DFT results

compound	symmetry	system	theory	surface energy [J/m²]
PbGeTeO6	P312	(11-20) surface, 5.1 Å film	HSE06	0.7